Simulation summary

When a Si atom (in C4H12NSi; bonded to N and 2 C, and to O of the surface) of the adsorbed product of the step O-H* + SiMe2(NMe2)2 → O-SiMe2(NMe2)* + HNMe2 on OH-terminated m-HfO₂(1̄11) (terminal OH: 2.3 nm⁻², bridging OH: 2.3 nm⁻²) (surface coverage 0.76 nm⁻²) is calculated with r2SCAN ΔSCF on r2SCAN+rVV10 geometries (remark: not checked against measurements; the product may have lower forms), the core-level Si 2p3/2 binding-energy shift (relative to Si bonded to 2 N and 2 C in gaseous SiMe2(NMe2)2) is 0.08 eV, the initial-state part of the Si 2p3/2 shift (relative to Si bonded to 2 N and 2 C in gaseous SiMe2(NMe2)2) is 1.08 eV and the final-state (screening) part of the Si 2p3/2 shift (relative to Si bonded to 2 N and 2 C in gaseous SiMe2(NMe2)2) is -1.00 eV.

We ran PBEsol on HSE06 geometries on a complex of a H interstitial and a F substitutional on O (Hᵢ–F_O) in low quartz (SiO₂) (charge -1, spin 1/2, about C1 symmetry, nucleus: F with 1 Si at 1.68 Å, part of the defect, 2.79 Å from the atom with the most spin) (remark: this charge is never the stable one) and found that its net spin on the atom (in its Voronoi cell) is 0.043 electrons.